Computed values

We ran HSE06 hybrid DFT on the neutral point defect S_i in Sc8C3NS3 (R-3m) (pure-element reservoirs, 30-atom supercell) (remark: doubtful: it includes the strain energy of another functional's geometry) and found that its formation energy E_f is -4.4 eV.

When the point defect Cu_Ca (site 2 of 2) in two-layer pseudowollastonite (calcium metasilicate) (C2/c) (sublattice concentration 1/6) is calculated with N12, the calculated max. energy gap near EF is 3.827 eV and the calculated HOMO-LUMO gap is 0.873 eV.

We ran SCAN+rVV10 on the neutral point defect In_Sc in Sc3Ag3InSe8 (R-3m) (30 atoms per supercell) and found that its DOS near EF (about ±0.4 eV) is 0.417 states/eV per atom.

When the point defect Pt_Ir in MgIrZn2 (I4/mmm) (sublattice concentration 1/9) is calculated with TASK, the DOS near EF (about ±0.4 eV) is 0.293 states/eV per atom.

We ran DFT (PBEsol) on a slab model of the (001) surface of ScZr2Fe (approximately 8 Å thick, indexed in the unit cell of the ordered structure) and found that its a-axis lattice constant is 6.275 angstrom, its unit cell dimension b is 8.757 angstrom, its average nearest-neighbor distance ⟨dNN⟩ is 2.456 angstrom and its distance between the outermost atomic planes is 7.169 angstrom.

When the point defect F_O in RbAgO2 (Pmmm) (sublattice concentration 1/16) is calculated with r2SCAN+D4, the net spin magnetisation per cell is 1 μ_B and the maximum site-projected spin moment is 0.193 μ_B.

We ran r2SCAN+SOC on the point defect Pb_Ag in TiMo5IrAg (Pmm2) (sublattice concentration 1/4) and found that its substitutional energy is 0.1 eV.

When vanadium monoselenide (P63/mmc) is calculated with HSEsol (remark: not the ground state), the maximum site-projected spin moment is 2.669 μ_B.

We ran r2SCAN+D3(BJ)-ATM on a neutral P vacancy (site 1 of 3) in Y6P5As (C2/m) (36-atom cell) and found that its DOS near EF (about ±0.4 eV) is 0.181 states/eV per atom.

We ran HSE06 hybrid DFT on a neutral Si-on-Ni antisite (10-fold site) in CeNi9Si2 (I41/amd) (24-atom cell) and found that its DOS near EF (about ±0.4 eV) is 0.544 states/eV per atom.

When a slab model of the (110) surface of Mg2Sc2MnS6 (~10 Å thick, indexed on the ordered crystal's axes, outermost S replaced by Te) is calculated with DFT (PBEsol), the ionisation energy is 5.0 eV.

When the ordered Sn0.5Ge0.5Se0.5Te0.5 (010) surface (R3m) (10.4 Å thick film) is calculated with r2SCAN-L (remark: doubtful: it includes the strain energy of another functional's geometry), the surface energy per unit area is 0.3 J m⁻².